{"compound": "alpha-gallium nitride", "system": "Be at the Ga position neighboring Be at the Ga position, in its lowest form at each charge", "method": "DD-r2SCAN", "remark": "not checked against measurements", "relaxation volume at charge -1, Fermi level at the top of the valence band [Å3]": -9.9, "relaxation volume for q = -1, E_F at the CBM [Å3]": -15.9, "dE_f/dε_∥ ((001) biaxial strain, tension positive, charge state -1, E_F = E_VBM) [meV/%]": 282, "lowest slope of formation energy vs. tensile strain among defect orientations, uniaxial stress along [100], charge -1, Fermi level at the valence band maximum [meV/%]": 93, "strain coefficient of the formation energy (tension positive) for uniaxial loading along [100] with free lateral relaxation, most positive over orientations, charge -1, Fermi level at E_V [meV/%]": 98}
{"compound": "cubic Y2O3", "space_group": "Ia-3", "system": "interstitial Zn, in the lowest form on its migration path", "method": "HSE06", "remark": "not checked against measurements", "relaxation volume at charge +2, Fermi level at the top of the valence band [Å3]": 10.9, "relaxation volume for q = +2, E_F at the CBM [Å3]": 20.1}
{"compound": "alpha-germanium", "system": "Pd at a substitutional site, in its lowest form at each charge", "method": "r2SCAN", "relaxation volume at charge +1, Fermi level at the top of the valence band [Å3]": 0.0, "relaxation volume for q = +1, E_F at the CBM [Å3]": 7.4, "minimum dE_f/dε over defect orientations for biaxial tensile strain in the (001) plane, q = +1, E_F at the VBM [meV/%]": -33, "max. slope of formation energy vs. (001) biaxial tensile strain across orientational variants of the defect, q = +1, E_F = VBM [meV/%]": 66, "lowest slope of formation energy vs. tensile strain among defect orientations, uniaxial stress along [110], charge +1, Fermi level at the valence band maximum [meV/%]": -16, "strain coefficient of the formation energy (tension positive) for uniaxial loading along [110] with free lateral relaxation, most positive over orientations, charge +1, Fermi level at E_V [meV/%]": 32}
{"compound": "zinc-blende gallium arsenide", "space_group": "F-43m, No. 216", "system": "Ca interstitial, in the lowest form on its migration path", "method": "HSE06", "remark": "the same calculation in r2SCAN missed its lab check", "relaxation volume at charge +2, Fermi level at the top of the valence band [Å3]": 28.3, "relaxation volume for q = +2, E_F at the CBM [Å3]": 65.8}
{"compound": "zinc-blende InP", "space_group": "F-43m", "system": "Y on In's site, in its lowest form at each charge", "method": "r2SCAN", "relaxation volume in charge state 0 [Å3]": 11.2, "strain derivative of the formation energy in charge state 0 under tensile biaxial strain in the (001) plane [meV/%]": -43, "dE_f/dε (uniaxial stress ∥ [110], tensile ε > 0, q = 0) [meV/%]": -21}
{"compound": "α-beryllium oxide", "system": "F interstitial, in the lowest form on its migration path", "method": "r2SCAN", "remark": "a rival form or path lies close; not checked against measurements", "relaxation volume at charge +1, Fermi level at the top of the valence band [Å3]": 12.7, "relaxation volume for q = +1, E_F at the CBM [Å3]": 20.6}
{"compound": "θ-aluminum oxide", "space_group": "C2/m, No. 12", "system": "Hf at the Al position neighboring an Al vacancy, in its lowest form at each charge", "method": "r2SCAN", "remark": "not checked against measurements", "relaxation volume at charge -1, Fermi level at the top of the valence band [Å3]": 7.2, "relaxation volume for q = -1, E_F at the CBM [Å3]": 0.1}
{"compound": "4H-SiC", "space_group": "P63mc", "system": "Be on Si's site next to Mg on Si's site, in its lowest form at each charge", "method": "HSEsol", "remark": "not checked against measurements", "relaxation volume in charge state 0 [Å3]": 5.1, "strain derivative of the formation energy in charge state 0 under tensile biaxial strain in the (001) plane [meV/%]": -83, "dE_f/dε for uniaxial stress ∥ [100] (ε > 0 in tension, q = 0, min. over orientations) [meV/%]": -109, "highest slope of formation energy vs. tensile strain among defect orientations, uniaxial stress along [100], charge 0 [meV/%]": 56}
{"compound": "m-hafnia", "system": "C at the O position neighboring W at the Hf position, in its lowest form at each charge", "method": "HSE06", "remark": "not checked against measurements", "relaxation volume at charge -1, Fermi level at the top of the valence band [Å3]": 2.8, "relaxation volume for q = -1, E_F at the CBM [Å3]": 2.7}
{"compound": "zinc-blende GaSb", "space_group": "F-43m", "system": "vacancy of Sb, in its lowest form at each charge", "method": "HSE06", "remark": "not checked against measurements", "relaxation volume at charge +1, Fermi level at the top of the valence band [Å3]": -10.4, "relaxation volume for q = +1, E_F at the CBM [Å3]": 14.2, "minimum dE_f/dε over defect orientations for biaxial tensile strain in the (001) plane, q = +1, E_F at the VBM [meV/%]": 10, "max. slope of formation energy vs. (001) biaxial tensile strain across orientational variants of the defect, q = +1, E_F = VBM [meV/%]": 100, "lowest slope of formation energy vs. tensile strain among defect orientations, uniaxial stress along [110], charge +1, Fermi level at the valence band maximum [meV/%]": -13, "strain coefficient of the formation energy (tension positive) for uniaxial loading along [110] with free lateral relaxation, most positive over orientations, charge +1, Fermi level at E_V [meV/%]": 110}
{"compound": "wurtzite aluminum nitride", "space_group": "P6₃mc, No. 186", "system": "C at the N position neighboring Ga at the Al position, in its lowest form at each charge", "method": "DD-r2SCAN", "remark": "not checked against measurements", "relaxation volume at charge -1, Fermi level at the top of the valence band [Å3]": 6.2, "relaxation volume for q = -1, E_F at the CBM [Å3]": -0.8, "dE_f/dε_∥ ((001) biaxial strain, tension positive, charge state -1, E_F = E_VBM) [meV/%]": -237, "first derivative of the defect formation energy with respect to tensile strain, [100] uniaxial stress, q = -1, Fermi level pinned at the top of the valence band [meV/%]": -84}
{"compound": "rhombohedral LAO", "space_group": "R-3c, No. 167", "system": "Zn interstitial, in the lowest form on its migration path", "method": "r2SCAN", "remark": "rough, as the host's stress is far from linear; not checked against measurements", "relaxation volume at charge +2, Fermi level at the top of the valence band [Å3]": 17.6, "relaxation volume for q = +2, E_F at the CBM [Å3]": 15.7}
{"compound": "cubic Sc2O3", "space_group": "Ia-3", "system": "F on O's site next to a vacancy of Sc, in its lowest form at each charge", "method": "DD-r2SCAN", "remark": "not checked against measurements", "relaxation volume at charge -2, Fermi level at the top of the valence band [Å3]": 7.4, "relaxation volume for q = -2, E_F at the CBM [Å3]": 4.8, "minimum dE_f/dε over defect orientations for biaxial tensile strain in the (001) plane, q = -2, E_F at the VBM [meV/%]": -114, "max. slope of formation energy vs. (001) biaxial tensile strain across orientational variants of the defect, q = -2, E_F = VBM [meV/%]": -80, "lowest slope of formation energy vs. tensile strain among defect orientations, uniaxial stress along [110], charge -2, Fermi level at the valence band maximum [meV/%]": -71, "strain coefficient of the formation energy (tension positive) for uniaxial loading along [110] with free lateral relaxation, most positive over orientations, charge -2, Fermi level at E_V [meV/%]": 7}
{"compound": "monoclinic zirconium dioxide", "system": "Ca at the Zr position neighboring Si at the Zr position, in its lowest form at each charge", "method": "r2SCAN", "remark": "not checked against measurements", "relaxation volume at charge -2, Fermi level at the top of the valence band [Å3]": 11.2, "relaxation volume for q = -2, E_F at the CBM [Å3]": 10.9, "dE_f/dε_∥ ((001) biaxial strain, tension positive, charge state -2, E_F = E_VBM) [meV/%]": -108, "first derivative of the defect formation energy with respect to tensile strain, [100] uniaxial stress, q = -2, Fermi level pinned at the top of the valence band [meV/%]": -186}
{"compound": "quartz (silica)", "space_group": "P3₂21, No. 154", "system": "Zr at the Si position neighboring Zr at the Si position, in its lowest form at each charge", "method": "HSE06", "remark": "the pair may not be bound; not checked against measurements", "relaxation volume in charge state 0 [Å3]": 42.9, "strain derivative of the formation energy in charge state 0 under tensile biaxial strain in the (001) plane [meV/%]": -170, "dE_f/dε for uniaxial stress ∥ [100] (ε > 0 in tension, q = 0, min. over orientations) [meV/%]": -119, "highest slope of formation energy vs. tensile strain among defect orientations, uniaxial stress along [100], charge 0 [meV/%]": -57}
{"compound": "rutile germania", "system": "vanadium at the Ge position, in its lowest form at each charge", "method": "r2SCAN", "remark": "not checked against measurements", "relaxation volume at charge +1, Fermi level at the top of the valence band [Å3]": 1.3, "relaxation volume for q = +1, E_F at the CBM [Å3]": 9.5, "dE_f/dε_∥ ((001) biaxial strain, tension positive, charge state +1, E_F = E_VBM) [meV/%]": -41, "first derivative of the defect formation energy with respect to tensile strain, [100] uniaxial stress, q = +1, Fermi level pinned at the top of the valence band [meV/%]": -11}